{"formula": "RbAu3Ga2", "sg": "No. 62", "xc": "DFT (r2SCAN)", "450 nm reflectance [%]": 55, "550 nm reflectance [%]": 57, "633 nm reflectance [%]": 58, "650 nm reflectance [%]": 58}
{"formula": "BaMg4Ag2Au", "sg": "No. 166", "xc": "DFT (r2SCAN)", "DOS at the Fermi level [per eV per atom]": 0.52}
{"formula": "Cs2LiCuF6", "sg": "No. 164", "xc": "DFT (r2SCAN)", "formation energy per atom [eV/atom]": -2.6}
{"formula": "C7H7ClO2S", "sg": "No. 14", "xc": "r2SCAN+rVV10", "occupation n_2p per C atom": 2.6, "VBM-referenced center of mass of the occupied C 2p partial DOS [eV]": -5.47, "occupation n_1s per H atom": 0.7, "VBM-referenced center of mass of the occupied H 1s partial DOS [eV]": -6.10, "occupation n_2p per O atom": 4.3, "VBM-referenced center of mass of the occupied O 2p partial DOS [eV]": -4.94}
{"formula": "Ca3Zn3Ga", "sg": "No. 12", "xc": "DFT (r2SCAN)", "unscreened Drude plasma energy [eV]": 3.61, "minimum principal-axis bare plasma energy ħω_p,min [eV]": 2.30, "lowest-energy plasmon [eV]": 11.20, "LSPR quality factor −ε′/ε″ (λ = 633 nm)": 0.74, "α_s (opaque sample) [%]": 34, "luminous transmittance T_lum for a 10 nm thin film [%]": 38}
{"formula": "Cs5NbS4F2", "sg": "No. 38", "xc": "r2SCAN+rVV10", "ΔE(VB1–VB2) [eV]": 0.00}
{"formula": "HfCu4Si2", "sg": "P42/mnm", "xc": "DFT (r2SCAN)", "Hf-5d N(E_F) per eV per Hf atom": 0.89, "Cu-3d N(E_F) per eV per Cu atom": 0.11, "Si-3p N(E_F) per eV per Si atom": 0.27}
{"formula": "ZrSn", "sg": "No. 62", "xc": "DFT (r2SCAN)", "ε_2^inter(3 eV)": 13, "ε_2^inter(5 eV)": 14}
{"formula": "Rb2CeCrO4", "sg": "No. 164", "xc": "r2SCAN+U", "closest Cr–O contact distance [Å]": 2.17, "closest Ce–O contact distance [Å]": 2.36, "closest Rb–O contact distance [Å]": 2.83}
{"formula": "Li5NbO5", "sg": "No. 12", "xc": "GW (G₀W₀@r2SCAN)", "calculated VBM–CBM gap [eV]": 5.4}
{"formula": "Ba2AlTe4", "sg": "P21/m", "xc": "r2SCAN+rVV10", "second-order elastic constant C46 [GPa]": -0.7}
{"formula": "CsCe2CuSeS3", "sg": "Cmcm", "xc": "r2SCAN+rVV10", "electron band mass [mₑ]": 0.89}
{"formula": "C12H14Cl2Te", "sg": "P-1", "xc": "r2SCAN+rVV10", "occupation n_3p per Cl atom": 5.5, "VBM-referenced center of mass of the occupied Cl 3p partial DOS [eV]": -1.77}
{"formula": "Hf2Zr2C3", "sg": "C2/m", "xc": "DFT (r2SCAN)", "worst-axis resistivity scaling figure of merit ρ_0 × λ [×10⁻¹⁶ Ω m²]": 37.7}
{"formula": "KPtF6", "sg": "No. 148", "xc": "DFT (r2SCAN)", "free-carrier plasma frequency [eV]": 0.75, "rms Fermi velocity ⟨v_F²⟩^(1/2) [×10⁵ m/s]": 0.69, "interconnect figure of merit ρλ [×10⁻¹⁶ Ω m²]": 64.4, "min. plasma freq. [eV]": 0.60, "max. plasma freq. [eV]": 0.81, "best-axis ρλ [×10⁻¹⁶ Ω m²]": 55.4}
{"formula": "Zr4Rh12P", "sg": "No. 229", "xc": "DFT (r2SCAN)", "DOS at the Fermi level [per eV per atom]": 0.76}